Crystal & Symmetry & Case & Functional & Remark & Result & observed \\
\hline
CaRhO6Br & P312 & - & RS-DDH & - & calculated band-gap energy 1.7 eV & - \\
Ti2TaMo3 & Cmmm & - & HISS & - & calculated band-gap energy 0.0 eV & - \\
La2MnFeO6 & R-3 & - & optB86b-vdW & - & calculated band-gap energy 0.0 eV & - \\
Cd4ZnS3Se2 & R3m & - & DFT (r2SCAN) & - & me* 0.13 m_e & - \\
ScNiSi & P-62m & - & PBEsol+DMFT & - & maximum long-time d-shell magnetic moment in the paramagnetic phase 0.033 μB; maximum equal-time d-shell moment 0.999 μB; quasiparticle mass renormalization 1.085 & - \\
LiBSe2 & I-42d & P = 1.5 GPa & DFT (PBEsol) & without LO-TO splitting & highest phonon wavenumber at q = 0 (without LO–TO splitting) 627 cm^-1 & - \\
Al2BAs3 & P3m1 & P = 1.5 GPa & MN12-SX & - & calculated min. direct gap 1.271 eV & - \\
Ta3TiVN5 & P3m1 & - & DFT (PBEsol) & - & frequency of the lowest Γ-point optical mode (negative values denote imaginary frequencies) 82.24 cm^-1; phonon resistivity ρph perpendicular to c at room temperature 21.81 micro-ohm cm; c-axis electron-phonon resistivity at room temperature 152.6 micro-ohm cm; EPC constant λ 0.250; 300 K electron mean free path 12.84 nm & - \\
Pb3Cd2SeTe4 & R-3m & - & hybrid DFT (HSE06) & - & calculated band-gap energy 0.6 eV & - \\
Si2CGe & P6_3mc & -1.5% isotropic strain within the (0001) plane & DFT (r2SCAN) & - & length of lattice vector a 3.407 Å; c-axis length 11.83 Å; theoretical density 3.930 g cm⁻³; mean nearest-neighbour (NN) spacing 2.030 Å; smallest first-neighbour distance of silicon 1.914 Å; longest Si–neighbour distance in the first coordination sphere 2.040 Å & - \\
RbI2 & C2/m & - & DFT (PBEsol) & - & mean atomic volume 48 A^3/atom & - \\
NbPtSi2 & P4/nmm & - & DFT (PBEsol) & - & mean atomic volume 15 A^3/atom & - \\
LaZrAs2 & R-3m & - & DFT (r2SCAN) & - & average DOS within approximately ±0.2 eV of the Fermi level 0.432 states/eV per atom; average vF 5.627 10⁵ m/s; ħω_p (directional average) 4.227 eV; basal-plane Drude plasma energy ħω_p 4.306 eV; unscreened plasma frequency along c 4.065 eV; direction-averaged ρλ 17.60 10⁻¹⁶ Ω m² & - \\
CdB2ZrS3O3 & P1 & - & r2SCAN+D3(BJ) & - & average high-frequency dielectric constant 4.702; orientationally averaged refractive index in the long-wavelength limit 2.168 & - \\
Ca3As2 & P-3m1 & - & DFT (PBEsol) & - & theoretical density 3.313 g cm⁻³; mean nearest-neighbour (NN) spacing 2.938 Å; length of lattice vector a 4.836 Å; c-axis length 6.683 Å; average first-shell bond length around the Ca site 3.020 Å & Ca3As2 (phase not stated): density = 3.031 g/cm³ (298 K) \\
Si3Ge2Sn & I-4m2 & - & DFT (PBEsol) & doubtful: the gap is so narrow that the bands may be crossed or inverted & calculated band-gap energy 0.1 eV & - \\
ordered Sn0.3Si0.7 & I-4m2 & P = 0.5 GPa & HISS & - & mean atomic volume 24 A^3/atom & - \\
Pd2Cu2InSn & I4mm & +0.8% isotropic strain within the (110) plane & DFT (r2SCAN) & - & average DOS within approximately ±0.2 eV of the Fermi level 0.375 states/eV per atom; total energy per atom referenced to zero strain 1.284 meV/atom; mean in-plane normal stress in the tension-positive convention 1.552 GPa & - \\
MoGeP & P4/nmm & - & DFT (PBEsol) & without LO-TO splitting & highest phonon wavenumber at q = 0 (without LO–TO splitting) 347 cm^-1 & - \\
InGa3As4 & Pmm2 & -0.5% biaxial strain in the (010) plane & HISS & without LO-TO splitting & highest phonon wavenumber at q = 0 (without LO–TO splitting) 280 cm^-1 & - \\
CuNi2Al3 & P4/mmm & - & DFT-LDA & doubtful: it includes the strain energy of another functional's geometry & heat of formation -0.6 eV atom⁻¹ & - \\
B2S3 & Cmc2_1 & -0.5% uniaxial strain parallel to [100] & r2SCAN+D3(BJ) & - & frequency of the lowest Γ-point optical mode (negative values denote imaginary frequencies) 164.4 cm^-1; average high-frequency dielectric constant 6.799; orientationally averaged refractive index in the long-wavelength limit 2.608 & - \\
Pt2FePd5 & I4/mmm & - & TPSS & - & total magnetic moment per atom 0.7 μB per atom & - \\
SrZn2Bi2 & P-3m1 & - & PET-MAD-S 1.6 (machine-learned potential) & - & frequency of the lowest Γ-point optical mode (negative values denote imaginary frequencies) 34.67 cm^-1 & - \\
In3Al2P2As3 & R3m & +1% isotropic strain within the (0001) plane & DFT (r2SCAN) & - & mean atomic volume 25 A^3/atom & - \\
MgZrRu4 & F-43m & keeping the MgZrCo4 lattice & DFT (r2SCAN) & - & mean nearest-neighbour (NN) spacing 2.562 Å; mean bond length between the Ru site and its 6 nearest neighbours 2.428 Å & - \\
Ca3SeC3 & P-6m2 & - & PET-MAD-S 1.6+D3(BJ) (machine-learned potential) & - & heat of formation -0.8 eV atom⁻¹ & - \\
MgNiP & I4/mmm & - & hybrid DFT (HSE06) & - & calculated band-gap energy 0.0 eV & - \\
VCu & Pm-3m & - & DFT-LDA & without LO-TO splitting & highest phonon wavenumber at q = 0 (without LO–TO splitting) 198 cm^-1 & - \\
Ag2HgZrS2TeSe & P1 & - & DFT-LDA & doubtful & me* 0.73 m_e & - \\
NaCd2InSe3S & Cm & - & DFT (r2SCAN) & - & theoretical density 4.574 g cm⁻³; mean nearest-neighbour (NN) spacing 2.570 Å; length of lattice vector a 8.909 Å; b 8.811 Å; c-axis length 7.299 Å; conventional unit cell angle β 126.8 degrees & - \\
MgTlAlSeTe3 & P1 & - & DFT (PBEsol) & without LO-TO splitting & highest phonon wavenumber at q = 0 (without LO–TO splitting) 336 cm^-1 & - \\